Calculated properties

polar orthorhombic (Pca2_1) ZrO$_2$, Al on 3.12% of cation sites, Y on 3.12% of cation sites, compensating O vacancies on 1.56% of O sites, 0 GPa, one Zr$_{30}$AlYO$_{63}$ quasirandom supercell, spatially uniform +P to −P switching, cross-plane oxygen motion through Pbcm
functional: PBEsol
remark: the same calculation in r2SCAN+rVV10 missed its lab check; real films switch at far lower fields
intrinsic coercive field from the path's steepest slope (forward): 12.8 MV/cm
intrinsic coercive field from the path's steepest slope (backward): 12.4 MV/cm

HfSiO4 (space group I41/amd), Y on Si's site
functional: DD-RSH-CAM
remark: this charge state isn't settled
distance from the Y atom to its nearest neighbour, O (charge +3): 1.98 Å
displacement of the Y atom from the lattice site (charge +3): 1.53 Å
distance from the Y atom to its nearest neighbour, O (charge +2): 2.01 Å
displacement of the Y atom from the lattice site (charge +2): 1.35 Å
distance from the Y atom to its nearest neighbour, O (charge 0): 2.01 Å
displacement of the Y atom from the lattice site (charge 0): 0.52 Å

F/NH-terminated amorphous Si$_3$N$_4$ (4.3 F nm⁻², 4.3 NH nm⁻²), reaction N-H* + SiMe3(NMe2) → N-SiMe3* + HNMe2 (SiMe3(NMe2) = (dimethylamino)trimethylsilane), cell footprint 1.16 nm², gas pressure set to 10 Pa
functional: transition-state theory on optB88-vdW//r2SCAN+rVV10
remark: r2SCAN+rVV10 missed its lab check on sticking probabilities; its edge-sharing tetrahedra may be unusually reactive; one patch of a glass that a learned potential made; the slab has a lower form
Arrhenius activation energy of the reaction from the adsorbed state (250 °C): 1.18 eV
log10 of the rate constant of the reaction from the adsorbed state in s⁻¹ (250 °C): 0.3
log10 of the reverse rate constant in s⁻¹ (250 °C): -2.8
log10 of the reaction probability per collision (250 °C): -10.0

vacant Ca site on the Ca-terminated (111) facet of Al$_2$Ca in the C15 structure, surface atoms displaced to the lowest-energy structure found in the as-cut cell
functional: RPBE + transition-state theory with r2SCAN vibrations
remark: the same calculation in r2SCAN missed its lab check on pure metals' adatoms; this form of the face wouldn't be stable in equilibrium
log10 of the defect's own diffusion coefficient in cm²/s at 300 °C: -6.1